{"formula": "amorphous HfO2 with 6.7 OH per 100 Å² of surface", "case": "reaction ZrCl4 → ZrCl3* + Cl*, 1.19 nm² cell", "xc": "rev-vdW-DF2//r2SCAN+rVV10", "remark": "r2SCAN+rVV10 missed its lab check on barriers; one patch of a glass that a learned potential made", "transition-state energy relative to the separated reactants [eV]": -1.35}
{"formula": "SiO2 in non-crystalline form", "case": "reaction Si-O + HCl → Si-Cl + H-O of one molecule with one Si-O bond, at one 1.62 Å bond picked as typical, with the attacked Si bonded to 4 O, and the leaving O to 2 Si at an angle of 142° to the bond", "xc": "PBE0-D3(BJ) on r2SCAN+rVV10 geometries", "remark": "barely checked against measurements; a learned potential made the glass; probably about 0.2 eV too low, to judge by coupled cluster on molecules", "reaction barrier measured from the free molecule and the empty glass [eV]": 1.73, "energy barrier relative to the most stable pre-reaction complex at the bond [eV]": 2.07}
{"formula": "clean W(110)", "case": "reaction MoO2Cl2 → MoO2Cl2* (between the inhibitors) at a full inhibitor layer of butylphosphonic acid (bound by BuPO3H2 → PC4H10O3* + ½ H2; 5.4 per nm²), less one molecule per cell,, 1.48 nm² cell", "xc": "rev-vdW-DF2//r2SCAN+rVV10", "remark": "not checked against measurements; the inhibitors move aside, over an unknown barrier; the reference layer relaxed to a lower form; the top may be a constrained point on the way into the layer", "transition-state energy relative to the separated reactants [eV]": -0.40}
{"formula": "amorphous Si3N4 with surface densities of 4.3 NH2 and 4.3 NH per nm²", "case": "reaction N-H* + SiH(NMe2)3 → N-SiH(NMe2)2* + HNMe2 (SiH(NMe2)3 = tris(dimethylamino)silane), 1.16 nm² cell", "xc": "r2SCAN+rVV10", "remark": "this method missed its lab check on barriers; its edge-sharing tetrahedra may be unusually reactive; one patch of a glass that a learned potential made; the slab has a lower form", "transition-state energy relative to the separated reactants [eV]": 0.48}
{"formula": "bare Ru(0001)", "case": "reaction Hf(OtBu)4 → C16H35HfO4* + H* (by C-H scission; Hf(OtBu)4 = tetrakis(tert-butoxo)hafnium) at a full inhibitor layer of trimethoxy(propyl)silane (bound by Si(nPr)(OMe)3 → SiC6H15O3* + ½ H2; 1.9 per nm²), 1.57 nm² cell", "xc": "rev-vdW-DF2//r2SCAN+rVV10", "remark": "not checked against measurements; an unconfirmed saddle; the inhibitors move aside, over an unknown barrier", "transition-state energy relative to the separated reactants [eV]": 0.75, "reaction barrier from the adsorbed state [eV]": 1.58, "transition-state destabilization by the inhibitor (positive if raised), inhibited minus uninhibited surface at their respective best sites [eV]": 2.29}
{"formula": "bare Cu(111)", "case": "reaction Hf(NMe2)4 → Hf(NMe2)3* + NMe2* (Hf(NMe2)4 = tetrakis(dimethylamido)hafnium) at a full inhibitor layer of butylamine (bound by BuNH2 → C4H10N* + ½ H2; 6.1 per nm²), 1.48 nm² cell", "xc": "rev-vdW-DF2//r2SCAN+rVV10", "remark": "not checked against measurements; a surface atom is drawn up, over an unknown barrier; from a constrained structure, not a true saddle; its electronic state is in doubt", "transition-state energy relative to the separated reactants [eV]": 3.25, "reaction barrier from the adsorbed state [eV]": 3.66}
{"formula": "clean Mo(110)", "case": "reaction MoO2Cl2 → MoOCl2* + O* at a full inhibitor layer of 1-hexyne (bound by BuCCH → C6H9* + ½ H2; 5.9 per nm²), 1.54 nm² cell", "xc": "rev-vdW-DF2//r2SCAN+rVV10", "remark": "not checked against measurements; from a constrained structure, not a true saddle; the inhibitors move aside, over an unknown barrier; the top may be a constrained point on the way into the layer", "transition-state energy relative to the separated reactants [eV]": 2.37, "transition-state destabilization by the inhibitor (positive if raised), inhibited minus uninhibited surface at their respective best sites [eV]": 7.01}
{"formula": "amorphous Al2O3 with 7.2 OH per 100 Å² of surface", "case": "reaction MoCl5 → MoCl4* + Cl* at a full inhibitor layer of butanoic acid (bound by nPrCOOH + OH* → C4H7O2* + H2O; 4.5 per nm²), 1.11 nm² cell", "xc": "rev-vdW-DF2//r2SCAN+rVV10", "remark": "not checked against measurements; from a constrained structure, not a true saddle; one patch of a glass that a learned potential made; the slab has a lower form", "transition-state energy relative to the separated reactants [eV]": 2.75, "reaction barrier from the adsorbed state [eV]": 3.27, "transition-state destabilization by the inhibitor (positive if raised), inhibited minus uninhibited surface at their respective best sites [eV]": 4.17}
{"formula": "clean TiN(100)", "case": "reaction Mo(PhEt)2 → Mo(PhEt)* + PhEt* (Mo(PhEt)2 = bis(ethylbenzene)molybdenum) at a full inhibitor layer of pyridine (bound by pyridine → C5H4N* + ½ H2; 4.5 per nm²), 1.78 nm² cell", "xc": "r2SCAN+rVV10", "remark": "not checked against measurements; a structure isn't fully relaxed; from a constrained structure, not a true saddle", "transition-state energy relative to the separated reactants [eV]": 7.89, "transition-state destabilization by the inhibitor (positive if raised), inhibited minus uninhibited surface at their respective best sites [eV]": 7.91}